Compound	Case	Functional	Zero-point correction ΔE_ZPE to the adsorption energy of the co-adsorbed reactant pair [eV]
Ge(111) with a single hydrogen atom chemisorbed on each first-layer germanium atom	etch step (*Ge)SiHF2 + HF(g) + H2O(g) → *GeH + H2O(g) + SiHF3(g) (HF breaking the last Si-Ge back bond, with H2O as the proton's relay), simulation box with 1.25 nm² in-plane area	r²SCAN+rVV10	0.17